DFT results

DFT (r2SCAN) gives Ta at the Σ3 (112)[1-10] symmetric tilt grain boundary in bcc W (substituting on the most open W site, one solute atom per 0.74 nm²) (remark: this method missed its lab check) a dopant or impurity segregation energy, bulk W substitutional site as zero (negative if trapped) of 0.02 eV.